First-principles data

At the DFT-r2SCAN level, GdRu4Sn3 (space group Im-3m) shows a volume of 17.1 Å³/atom. According to r²SCAN+rVV10, the Li-Ca-Bi compound LiCaBi (space group Pnma) has a density of 5.53 g/cm³, an energy above competing phases of -91 meV/atom and a cohesive energy of 3.10 eV/atom.